{"formula": "Sc2YLa3Se3S3", "sg": "Cm, no. 8", "case": "in the unit cell of La3YLu2Se3S3", "xc": "BEEF-vdW", "theoretical band gap [eV]": 0.0}
{"formula": "bct silicon", "sg": "I4/mmm, no. 139", "case": "+1.5% axial strain along [001] at fixed cross-section", "xc": "SCAN0", "theoretical band gap [eV]": 1.5, "observed": "unstrained Si (crystalline, Fd-3m): band gap = 1.1 eV"}
{"formula": "FeCa2O3", "sg": "Immm, no. 71", "case": "in the unit cell of Sr2FeO3", "xc": "optB86b-vdW", "theoretical band gap [eV]": 0.0}
{"formula": "beryllium sulfide (BeS)", "sg": "P42/mnm, no. 136", "case": "+0.5% strain applied along the [001] axis", "xc": "HSE06", "theoretical band gap [eV]": 4.4, "observed": "unstrained BeS (F-43m): band gap = 5.5 eV"}
{"formula": "NaLiIn2Te4", "sg": "I-4", "case": "+3% shear strain between [001] and [100]", "xc": "TASK", "theoretical band gap [eV]": 2.5}
{"formula": "Ag3AuTeSe", "sg": "R3", "case": "+1.6% biaxial strain in the (0001) plane", "xc": "M08-HX", "theoretical band gap [eV]": 3.7}
{"formula": "ZrRb2ClI3Br2", "sg": "Cm, no. 8", "xc": "PBE0", "theoretical band gap [eV]": 3.7}
{"formula": "YScN2", "sg": "Pmmm, no. 47", "xc": "r2SCANh", "theoretical band gap [eV]": 1.0}
{"formula": "CdMgSn", "sg": "P4/nmm", "case": "on the lattice of CdMnSn", "xc": "TASK", "theoretical band gap [eV]": 0.0}
{"formula": "In5Al2As7", "sg": "R3m", "case": "on the lattice of In5Al2P7", "xc": "HSE06", "theoretical band gap [eV]": 1.5}
{"formula": "GaIn3NSb3", "sg": "Pm, no. 6", "xc": "PBEsol", "theoretical band gap [eV]": 0.0}
{"formula": "InAl3Sb4", "sg": "Pmm2", "xc": "HSE06", "theoretical band gap [eV]": 1.5}
{"formula": "AgMgRbTe2", "sg": "I-4m2, no. 119", "xc": "LDA", "theoretical band gap [eV]": 1.5}
{"formula": "Ga2AlBP4", "sg": "R3m", "case": "-2.25% biaxial strain in the (11-20) plane", "xc": "HSE12s", "theoretical band gap [eV]": 1.4}
{"formula": "Sn2CdBeAs4", "sg": "I-4, no. 82", "xc": "HISS+SOC", "theoretical band gap [eV]": 0.9}
{"formula": "Bi2Mg2Sr", "sg": "Fmmm, no. 69", "xc": "PBEsol+D3(BJ)", "theoretical band gap [eV]": 0.0}